DFT results

| compound | space group | system | theory | mean distance to the nearest neighbour [Å] | shortest distance from Sc to its first shell of neighbours [Å] | longest distance from Sc to its first shell of neighbours [Å] |
|---|---|---|---|---|---|---|
| Bi1 Sb1 Sc2 Se6 | Cm | applied [001]–[010] shear of +4.5% | HSE06+D3 | 2.687 | 2.615 | 2.885 |